Calculated properties

DFT-PBEsol predicts that Ge<sub>4</sub>Si<sub>9</sub>C (Cm, #8) has a heat of formation of 0.10 eV atom⁻¹. DFT (r2SCAN) predicts that sodium strontium arsenide (NaSrAs) (F-43m, #216) has a theoretical smallest valence-to-conduction band gap at the same k-point of 1.959 eV. BEEF-vdW gives Ta<sub>2</sub>WPt intermetallic (Ama2, #40) a heat of formation of -0.24 eV atom⁻¹. DFT (r2SCAN) gives the (100) surface of HfTa4Si3 (I4/mcm) (10.0 Å film) a vacuum work function of 4.57 eV. hybrid DFT (HSE06) predicts that a neutral antimony vacancy defect (site 2 of 2) in Al<sub>6</sub>P<sub>3</sub>AsSb<sub>2</sub> (Pm, #6) (24-atom cell) has a theoretical largest spacing between adjacent energy levels near the Fermi level of 0.471 eV, a theoretical energy separation between the highest filled and lowest empty states of 0.471 eV, a net spin magnetic moment per cell of 1 Bohr magnetons and a maximum site-projected spin moment of 0.062 Bohr magnetons. DFT-PBEsol gives a (100)-oriented surface of gold indium telluride (AuInTe<sub>2</sub>) (P2<sub>1</sub>, #4) (20.5 Å film) an average nearest-neighbor distance of 2.664 Å, a film thickness t from the outermost nuclear positions of 17.43 Å and a minimum interatomic distance of 2.594 Å. DFT (r2SCAN) gives a substitutional titanium impurity at the zirconium site in barium scandium zirconium oxide (Ba<sub>2</sub>ScZrO<sub>6</sub>) (Fm-3m, #225) (1 in 4) (remark: doubtful) a near-Fermi-level density of states (DOS, window half-width ≈ 0.4 eV) of 0.541 states/eV per atom, a net spin magnetic moment per cell of 3.983 Bohr magnetons and a maximum site-projected spin moment of 0.246 Bohr magnetons. DFT (r2SCAN) gives Ba<sub>3</sub>Mg<sub>2</sub>Zn intermetallic (P4/mmm, #123) a unit cell dimension a of 4.204 Å and a lattice parameter c of 13.23 Å. DFT (LDA) gives a (001)-oriented surface of scandium chromium telluride (ScCr<sub>2</sub>Te<sub>4</sub>) (C2/m, #12) (12.2 Å film) a vacuum work function of 5.09 eV. DFT (r2SCAN) predicts that a (10-10)-oriented surface of hexagonal chromium heminitride (8.2 Å film) has an average nearest-neighbor distance of 1.873 Å, a film thickness t from the outermost nuclear positions of 7.045 Å and a minimum interatomic distance of 1.814 Å. DFT (r2SCAN) predicts that a (001)-oriented surface of thallium tantalum selenide (TlTaSe<sub>3</sub>) (Pnma, #62) (14.7 Å film) has an E<sub>vac</sub> − E<sub>VBM</sub> of 5.32 eV. hybrid DFT (HSE06) predicts that a substitutional zinc impurity at the silver site in Ag<sub>2</sub>GaAl<sub>4</sub> intermetallic (R-3m, #166) (1 in 8) has a near-Fermi-level density of states (DOS, window half-width ≈ 0.4 eV) of 0.282 states/eV per atom. PET-OMat-S+D3(BJ) (machine-learned potential) gives a neutral Se vacancy (site 4 of 5) in MgZn6Se5Te2 (R3m) (42-atom cell, from the pure elements) an E<sub>form</sub> of 3.50 eV. DFT (LDA) predicts that Mo<sub>2</sub>VSe<sub>5</sub>Te (Cm, #8) has a near-Fermi-level density of states (DOS, window half-width ≈ 0.2 eV) of 0.404 states/eV per atom, a spin polarization near the Fermi level of -5.31 % and a maximum site-projected spin moment of 0.565 Bohr magnetons. PET-OMat-S+D3(BJ) (machine-learned potential) predicts that indium trichloride (InCl<sub>3</sub>) (C2/m, #12) has an average volume per atom of 26.8 Å3/atom. DFT (r2SCAN) gives a (10-11)-oriented surface of scandium rhenium oxide (Sc<sub>6</sub>ReO<sub>12</sub>) (R-3, #148) (11.7 Å film) an electron affinity (EA) of 4.50 eV.